Computed values

Within HSE06, Ge3N2 [R-3m] is found to have a DOS within ~0.2 eV of E$_F$ of 0.206 states/eV per atom.

Within optB86b-vdW, orthorhombic Nb$_2$Mo$_3$ [Fmmm, orthorhombic] is found to have a calculated E$_g$ of 0.00 eV.

orthorhombic ordered LaPdZn$_{0.5}$Hg$_{0.5}$Ga$_2$ [C222, orthorhombic] was studied in PBEsol, where its DOS within ~0.4 eV of E$_F$ equals 0.604 states/eV per atom and its maximum phonon frequency at Γ (simulation cell) equals 230.4 cm⁻¹.

Within LDA, rhombohedral VSe$_2$ [R3m, rhombohedral] is found to have a lowest zone-center optical phonon frequency (negative if imaginary) of 132.8 cm⁻¹.

Within r²SCAN, cubic Hf$_3$In [Pm$\bar{3}$n, cubic] is found to have a calculated density of 12.51 g/cm3, an average nearest-neighbor distance of 2.866 Å, an a of 5.568 Å and an average of the 14 shortest interatomic distances from the Hf site of 3.235 Å.

monoclinic Sr$_2$H$_4$SeS$_3$ [Cm, monoclinic] (uniaxial [001] strain of -3%, laterally clamped) was studied in r2SCAN+D3(BJ), where its average nearest-neighbor distance equals 1.690 Å, its d$_{min}$(S–first shell) equals 1.341 Å and its longest S bond length in the first coordination shell equals 1.342 Å.

Within AM05, monoclinic Li$_2$CdTi$_6$C$_3$ [Cm, monoclinic] (remark: doubtful: it includes the strain energy of another functional's geometry) is found to have a ΔH$_f$ of -0.45 eV atom⁻¹.

Within optB88-vdW, orthorhombic La$_2$CuC [Immm, orthorhombic] (using the La$_2$RuC cell parameters) is found to have a DOS within ~0.2 eV of E$_F$ of 0.845 states/eV per atom and an avg. Fermi velocity v$_F$ of 2.974 10⁵ m/s.

Within PBEsol, tetragonal ordered Cd$_{0.2}$Mg$_{0.8}$S$_{0.2}$Se$_{0.8}$ [I$\bar{4}$m2, tetragonal] is found to have a ΔH$_f$ of -1.12 eV atom⁻¹.

In2Al2PSb2As [C2] was studied in r²SCAN (remark: without LO-TO splitting), where its highest-frequency Γ mode without LO–TO splitting equals 383 cm⁻¹.

trigonal SbO [P$\bar{3}$m1, trigonal] was studied in HSE06+D3(BJ) (remark: without LO-TO splitting), where its highest-frequency Γ mode without LO–TO splitting equals 388 cm⁻¹.

Within PBEsol, orthorhombic Sc$_2$Mn$_2$Ni$_3$Ru [Fmmm, orthorhombic] is found to have a volume of 13.6 A^3/atom.

Hg5Se3Te2 [Imm2] was studied in r²SCAN, where its ΔH$_f$ equals -0.22 eV atom⁻¹.

Within HSE06, tetragonal Rb$_2$CaCl$_4$ [I4/mmm, tetragonal] is found to have a calculated lowest direct bandgap of 6.312 eV.

monoclinic Ba$_2$HgAsSb [P2$_1$/m, monoclinic] was studied in PBEsol, where its VRH shear modulus G equals 13.52 GPa, its Hill Young's modulus E$_H$ equals 34.82 GPa, its polycrystalline Poisson's ratio ν (Hill average) equals 0.288, its longitudinal acoustic velocity (polycrystalline average) equals 2.678 km s⁻¹, its v$_t$ (polycrystal) equals 1.462 km s⁻¹ and its Debye temperature (elastic) equals 148.0 K.

zinc-blende AlP [F-43m] (+1.5% biaxial strain in the (111) plane) was studied in optPBE-vdW, where its volume equals 21.5 A^3/atom.

Within vdW-DF3-opt2, orthorhombic Hf$_2$MoPd [Cmmm, orthorhombic] is found to have a volume of 17.9 A^3/atom.

tetragonal LaPt$_2$Ge$_2$ [I4/mmm, tetragonal] was studied in r²SCAN, where its DOS within ~0.2 eV of E$_F$ equals 0.566 states/eV per atom, its orientationally averaged unscreened plasma frequency equals 4.877 eV, its Drude plasma frequency for light polarized in the basal plane equals 4.574 eV, its intraband plasma energy for polarisation parallel to the c axis equals 5.433 eV, its orientation-averaged ρλ product equals 13.71 10⁻¹⁶ Ω m² and its resistivity–mean free path product in the basal plane equals 14.77 10⁻¹⁶ Ω m².

Zn3Ge3P3Sb2As [Cm] was studied in r²SCAN, where its ΔH$_f$ equals -0.16 eV atom⁻¹.

Within OFR2, tetragonal FeAu$_3$ [I4/mmm, tetragonal] (remark: doubtful: it includes the strain energy of another functional's geometry) is found to have a ΔH$_f$ of 0.13 eV atom⁻¹.

Within HSE06, orthorhombic ordered BeTe$_{0.75}$Se$_{0.25}$ [Amm2, orthorhombic] ((010)-plane biaxial strain: +3%) is found to have a calculated E$_g$ of 2.31 eV.

ZrRu2Sn [Fm-3m] (-1% biaxial strain in the (001) plane) was studied in MS2, where its calculated lowest direct bandgap equals 0.228 eV.

tetragonal Pb$_2$AlNbO$_6$ [P4/mmm, tetragonal] was studied in PBEsol, where its Debye temperature (elastic) equals 501.9 K.

SrZn2O3 [Immm] was studied in r²SCAN, where its a equals 3.329 Å, its lattice constant b equals 4.269 Å, its unit-cell parameter c equals 10.46 Å, its calculated density equals 5.953 g/cm3 and its average nearest-neighbor distance equals 2.108 Å.